DFT results

HSE06 on r²SCAN geometries predicts that a Ga atom (bonded to 5 O; 3.75 Å from the defect) at an O vacancy (charge +2; the missing O was bonded to 1 In, 1 Ga and 1 Zn; nearest metals In at 1.7 Å, Zn at 2.1 Å, Zn at 3.0 Å, Ga at 3.1 Å and Ga at 3.4 Å) in a-InGaZnO4 (remark: such values missed their lab check; a learned potential made the glass; includes a lasting rearrangement of the glass) has a C_Q(⁷¹Ga) of -25.7 MHz.